Computed values

DFT-PBEsol predicts that the band of the Si-H stretch of SiH2 bonded to Ge and Si (2 modes per cell) at the reacting site after the step Si2H6(g) → Si2H5* + H* (at two bonded surface atoms (bare Si and bare Ge)) on otherwise hydrogen-terminated Si(110) surface (lateral cell size 1.3 nm²) (remark: not checked against measurements; the product may have lower forms; rough, from few k-points) has an infrared band strength per cell, summed over the two in-plane axes of 140 km/mol. RPBE//rev-vdW-DF2 gives the reaction Sc(Me-amd)(Cp)* → Sc(Me-amd)* + (Cp)* on Sc/Si-terminated ScSi(010) (axes c < a < b) (Me-amd: N,N'-dimethylacetamidinate) an intrinsic activation energy of the surface step, from the adsorbed reactant of 1.59 eV. rev-vdW-DF2//r2SCAN+rVV10 gives the reaction O-H* + ZrCp(NMe2)3 → O-Zr(C5H5)(NMe2)2* + HNMe2 (first ligand exchange) on hydroxylated monoclinic ZrO$_{2}$(-111) with 4.5×10¹⁴ cm⁻² bridging OH groups (1.33 nm² slab cell) (remark: r2SCAN+rVV10 missed its lab check on barriers; the path ends above the lowest product, and the step's own rise may be far lower; the saddle covers only part of the step; the saddle may be that of another motion) an overall reaction barrier, maximum energy rise from any state to a subsequent state, including product desorption of 0.24 eV. PBEsol ΔSCF on r2SCAN+rVV10 geometries gives a Zn atom (in C2H5Zn; bonded to C, and to 2 O of the surface) of reacted ZnEt2 (split into C2H6OZn (with OH from the slab, on O) and C2H5 (on Ge)) on Ge(100)-2×1 surface saturated with H–Ge–Ge–OH dimers, all oriented the same way within a row (at a coverage of 0.78/nm²) (remark: its lab check passed, but had no case like this; its calibration, in a metal, may not carry over; other products may be lower) a Zn 2p3/2 BE (vs. E$_{vac}$ of the adsorbate-free surface, one-point calibration to experiment) of 1026.39 eV. r2SCAN+rVV10 predicts that a surface Cl atom (bonded to Ga of the adsorbate; 0.7 Å above the adsorbate-free surface's top heavy atom) beside reacted GaMe3 (split into C2H6ClGa (with Cl from the slab, with no bond to the surface) and CH3 (on Si)) on SiO$_{2}$(101) (α-cristobalite, 4.9 Cl nm⁻²) (at a coverage of 0.61/nm²) (remark: other products may be lower) has a r(Cl_surf–Ga_ads) of 2.19 Å. harmonic transition-state theory on rev-vdW-DF2 gives the reaction Ru(cymene)(chd)* → Ru(cymene)* + chd* on Ru(10-15) precovered with 5.9 CO per nm² (1.69 nm² cell, chd: 1,3-cyclohexadiene, cymene: p-cymene) (remark: this method missed its lab check on clean surfaces' barriers; an adsorbate's ring lies on the surface, and has nearly left its metal; may be too fast, as any rise to the separated fragments isn't counted) a lg(k$_{fwd}$/s⁻¹) at 200 °C of 7.7, a lg(k$_{fwd}$/s⁻¹) at 300 °C of 8.7 and a lg(k$_{fwd}$/s⁻¹) at 400 °C of 9.5. PBEsol on HSE06 geometries predicts that the lutetium–copper complex (Lu$_{Hf}$–Cu$_{i}$) in monoclinic hafnium oxide (charge -1, spin 1/2, about C1 symmetry, nucleus: Hf with 7 O at 2.08 to 2.30 Å and 1 Cu at 2.59 Å, 2.59 Å from the atom with the most spin) (remark: hardly checked against measurements for such a metal; this charge is never the stable one; the orbital term is left out, and may be large; the isotropic part lacks core polarization) has a ¹⁷⁷Hf isotropic hyperfine parameter a$_{iso}$ of 28.1 MHz and a ¹⁷⁷Hf dipolar HFC A$_{dip}$ (A∥ = A$_{iso}$ + 2A_dip) of 7.94 MHz. RPBE predicts that the P–vacancy complex in nickel [Fm-3m, No. 225] (FM, P coordinated by 12 Ni) (remark: not checked against measurements) has a binding energy of interstitial phosphorus to the vacancy excluding ZPE (positive for attraction) of 3.27 eV and an E$_{bind}$(P_i–vacancy) incl. ZPE (attraction positive) of 3.32 eV. r2SCAN-D4//ωB97X-D3(BJ) predicts that gaseous SiF2(NiPr2) (name: (diisopropylamido)difluorosilicon) (remark: not checked against measurements; the ion is at best metastable) has an adiabatic IE of 6.79 eV. transition-state theory on r2SCAN+rVV10 gives the reaction Si-Si + NH3 → Si-NH2 + H-Si of one molecule with one Si-Si bond in amorphous Si$_{52}$N$_{56}$H$_{16}$ (a model of Si-rich SiN:H at 13 at.% H concentration) (at a 2.34 Å bond chosen as representative, where the Si under attack is bound to 3 N and 1 Si and the departing Si to 2 N and 2 Si, the latter's back bonds at 98°, 118° and 121° to the bond) (remark: not checked against measurements; the glass is a bond-switching model; other bonds change too; includes the molecule's move from another atom, where it may react more easily; leaves out any barrier to the bond's final parting; no tunnelling or back reaction) a common logarithm of the preexponential factor A in s⁻¹ (T = 25 °C, zero-point contribution included) of 15.4, a log10 rate coefficient (s⁻¹, molecule already at the bond, 400 °C) of 3.7, a common logarithm of the preexponential factor A in s⁻¹ (T = 400 °C, zero-point contribution included) of 13.8, a log10 rate coefficient (s⁻¹, molecule already at the bond, 900 °C) of 7.6 and a common logarithm of the preexponential factor A in s⁻¹ (T = 900 °C, zero-point contribution included) of 13.4. rev-vdW-DF2 gives Rh(hfac)(CO)$_{2}$(ads) → Rh(hfac)(CO)(ads) + CO(ads) on Rh(111) bearing 7.6 O atoms per square nanometre (1.57 nm² cell, hfac: hexafluoroacetylacetonate) (remark: the layer has a lower arrangement that the search missed; the layer rearranges into a higher form than its reference, and a lower one may exist; the search may have missed a lower arrangement of the layer) a Rh–C distance in the transition state, breaking bond of 2.76 Å, an absolute value of the transition-state imaginary frequency, frozen slab of 193 1/cm, a net Bader charge of the adsorbate at the transition state of -0.12 e and a ZPE correction to E$_{a}$,fwd of -0.03 eV. r2SCAN on HSE06 geometries predicts that Hf on Al's site next to Hf on Al's site in wurtzite AlN [P63mc] (charge -1, spin 1/2, about Cs symmetry, nucleus: Al with 4 N at 1.85 to 1.91 Å, 3.34 Å from the atom with the most spin, mean of 2 alike) (remark: the sign means little, as η is near 1) has an e²qQ/h of ²⁷Al of -3.06 MHz.